Simulation summary

compound & case & method & mean length of its O-Zr bonds to the surface (before the kick) [Å] & Bader effective charge of the struck oxygen atom before momentum transfer [e] & average Bader charge on the bonded Zr neighbours prior to recoil [e] \\
\hline
bare monoclinic ZrO2(-111) slab & recoil ejection of O from the surface, O knocked outward at 0° to the surface normal, no atom higher, 2 O-Zr bonds to the substrate, 1.33 nm² supercell at 0 K & DFT-r2SCAN & 1.98 & -1.20 & 2.62 \\